Computed values

[PET-OMat-S (machine-learned potential)] ordered Ge₁.₅Si₁.₅N₄ (space group R-3m, no. 166): bulk modulus = 258 GPa
[AM05] wurtzite GaN (space group P63mc): bulk modulus = 186 GPa; vs observed: bulk modulus 187 GPa (wurtzite, bulk material, high-pressure X-ray diffraction)
[GGA-PBE] Ba₂O₆PbTi (space group Fm-3m, no. 225): bulk modulus = 131 GPa
[MEAM (force field)] Fe₂MnNi₃ (space group P4/mmm, no. 123): bulk modulus = 173 GPa
[PET-MAD-S 1.6+D3(BJ) (machine-learned potential)] N₄Si₂Sn (space group Imma, no. 74): bulk modulus = 263 GPa
[optB88-vdW] β-Bi₂Pd: bulk modulus = 51 GPa
[rigid-ion Morse (force field)] GeO₈Si₂Zr (space group C2/m, no. 12): bulk modulus = 292 GPa
[MACE-MPA-0 (machine-learned potential)] CdZn2S2Te (space group Imm2): bulk modulus = 51 GPa
[optB86b-vdW] AuCu3-type ScIn3 (space group Pm-3m): bulk modulus = 61 GPa
[MACE-MPA-0 (machine-learned potential)] Ru (space group Fm-3m): bulk modulus = 322 GPa; vs observed: Ru (hcp, P63/mmc): bulk modulus 320.8 GPa
[PET-OMat-S (machine-learned potential)] lithium aluminum telluride (space group R-3m, no. 166): bulk modulus = 34 GPa
[MACE-MPA-0+D3(BJ) (machine-learned potential)] TlAlSb2 (space group P-4m2), on the lattice of InAlSb2: bulk modulus = 60 GPa
[MACE-MPA-0 (machine-learned potential)] MoNiSi₄ (space group R-3m, no. 166) (remark: doubtful: it relaxed to a cell whose proportions differ from the given one's by over 8%): bulk modulus = 153 GPa
[MACE-MPA-0 (machine-learned potential)] BaBiLa (space group I4/mmm, no. 139): bulk modulus = 26 GPa
[PET-OMat-S+D3(BJ) (machine-learned potential)] trigonal selenium (space group P3₁21, no. 152): bulk modulus = 25 GPa; vs observed: bulk modulus 9.097 GPa
[GGA-PBEsol] Cd₂MgO₄Zn (space group P3m1, no. 156): bulk modulus = 112 GPa
[SevenNet-0 (machine-learned potential)] Al₄AuMn (space group I422, no. 97) (remark: doubtful: it relaxed to a cell whose proportions differ from the given one's by over 8%): bulk modulus = 99 GPa
[GGA-PBEsol] α-molybdenum disilicide (space group I4/mmm, no. 139): bulk modulus = 220 GPa; vs observed: bulk modulus 210 GPa
[GFN1-xTB (tight binding)] AlB₃N₃P (space group Cm, no. 8): bulk modulus = 152 GPa
[SevenNet-l3i5 (machine-learned potential)] Cl₄CsLa (space group R-3m, no. 166), on the lattice of CsLuCl4: bulk modulus = 35 GPa
[rev-vdW-DF2] MoSSe (space group P3m1, no. 156): bulk modulus = 50 GPa
[GGA-PBE] NbTi (space group Cmmm, no. 65): bulk modulus = 138 GPa
[PET-OMAD-S (machine-learned potential)] ordered Si₀.₅Sn₀.₅ (space group P6₃mc, no. 186): bulk modulus = 58 GPa
[PET-OMat-S (machine-learned potential)] ordered NiGe₀.₅Si₀.₅ (space group Pmc2₁, no. 26): bulk modulus = 148 GPa
[GGA-PBEsol] YGaN2 (space group P-4m2): bulk modulus = 137 GPa
[r2SCAN meta-GGA] GaLi₂Pt (space group F-43m, no. 216): bulk modulus = 92 GPa
[MACE-MPA-0+D3(BJ) (machine-learned potential)] InO₃Sc (space group R3c, no. 161): bulk modulus = 170 GPa
[GGA-PBEsol] CaO₂Zn (space group P3m1, no. 156): bulk modulus = 100 GPa
[PET-OMat-S (machine-learned potential)] praseodymium oxychloride (space group P4/nmm, no. 129): bulk modulus = 73 GPa
[WC] ordered GaAs₀.₇₅P₀.₂₅ (space group P-43m, no. 215): bulk modulus = 71 GPa
[SevenNet-0 (machine-learned potential)] CaF2-type platinum dialuminide: bulk modulus = 125 GPa
[SevenNet-l3i5+D3(BJ) (machine-learned potential)] AlCu₂InO₄ (space group Imm2, no. 44): bulk modulus = 158 GPa